Computed values

Q: What does RPBE on r²SCAN+rVV10 geometries give for single Bi atom on free-standing monolayer 1H-WS2 with a V_WS3 vacancy complex (one W and three neighbouring S, cut from the upper face) (remark: not checked against measurements)?
A: The barrier to pass through the sheet from where it lands (from above) is 1.66 eV and the barrier to pass through the sheet from where it lands (from below) is 1.61 eV.

Task: estimate the RPBE on rev-vdW-DF2 geometries result for one Cs atom on free-standing monolayer 1H-TaS2 with one Ta vacancy (remark: not checked against measurements).
Answer: barrier to pass through the sheet from where it lands 5.34 eV

Task: estimate the HSE06+rVV10 on r²SCAN+rVV10 geometries result for single Mn atom on suspended single-layer 1H-MoSe2 with one V_Se in the top face (remark: not checked against measurements; assumes that the spin changes freely).
Answer: barrier to pass through the sheet from where it lands (from above) 3.93 eV and barrier to pass through the sheet from where it lands (from below) 1.95 eV

Q: What does RPBE on r²SCAN+rVV10 geometries give for one Cu adatom on free-standing monolayer h-BN with a four-atom hole (one N and its three neighbours) whose 6 rim atoms are replaced by O (remark: not checked against measurements)?
A: The barrier to pass through the sheet from where it lands is 0.72 eV.

Task: estimate the RPBE on r²SCAN+rVV10 geometries result for one Au atom on free-standing graphene with a divacancy whose 4 rim atoms are each terminated by one H (remark: not checked against measurements).
Answer: barrier to pass through the sheet from where it lands 2.38 eV

Q: What does rev-vdW-DF2 on r²SCAN+rVV10 geometries give for Pt on free-standing 1L h-BN with a V_B under +6% biaxial strain (tensile) (remark: not checked against measurements; leaving the opening costs more)?
A: The barrier to pass through the sheet from where it lands is 0.42 eV.

Q: What does rev-vdW-DF2 give for single Ti atom on free-standing ML 1H-TaS2 with one empty S column (remark: not checked against measurements)?
A: The barrier to pass through the sheet from where it lands is 2.83 eV.

Task: estimate the rev-vdW-DF2 on r²SCAN+rVV10 geometries result for one Pb atom on free-standing pristine monolayer 1H-MoTe2 (remark: not checked against measurements).
Answer: barrier to pass through the sheet from where it lands 3.65 eV